Compound	Case	Method	d_min(Si–H) [angstrom]	Si-O internuclear distance [angstrom]
gaseous SiH2(OMe2)⁻	doublet, in loosely held pieces, anion of: (dimethyl ether)dihydridosilicon	ωB97X-D3(BJ)	1.547	4.572